Calculated properties

At the HSE06 level, interstitial As in Zn2SnO4 [P4122] shows a r_min(As–O), charge state q = +3 of 1.75 Å and a r_min(As–O), charge state q = +1 of 1.84 Å. At the HSE06 level, the As_Y defect in cubic Y2O3 (Wyckoff 8a site, 6-fold coordinated by O, mean neighbour distance 2.28 Å) (remark: this charge state isn't settled) shows a r_min(As–O), charge state q = -4 of 2.16 Å and a magnitude of the As displacement from its lattice site for defect charge -4 of 1.27 Å. At the DD-RSH-CAM level, As on O's site in Pb2ZrTiO6 [R3m] (on the 9b site with 1 Zr + 1 Ti + 1 Pb neighbours at a mean 2.19 Å) shows a r_min(As–O), charge state q = +7 of 1.68 Å and a magnitude of the As displacement from its lattice site for defect charge +7 of 2.65 Å. At the HSE06 level, the As_i defect in rhombohedral AlLaO3 (remark: the guest may have taken a host atom's site) shows a r_min(As–O), charge state q = +5 of 1.74 Å and a r_min(As–Al), charge state q = -3 of 2.22 Å.